Computed values

With r2SCAN+rVV10, we obtain for the reaction Ga(CH3)2* → GaCH3* + CH3* (decomposition of an adsorbed fragment; the group's CH3 moves to a surface Ga atom that is bonded to its site, and its Ga atom bonds to a surface Ga atom that is bonded to its site) at two bonded surface atoms (Ga-CH3 and P-Ga(CH3)2) on (110)-oriented GaP surface, otherwise free of adsorbates (1.25 nm² cell) a TS bond length of the new C-Ga bond of 2.19 Å, a Ga···Ga distance at the TS (bond formation) of 2.52 Å and a TS bond length of the scissile Ga-C bond of 2.28 Å.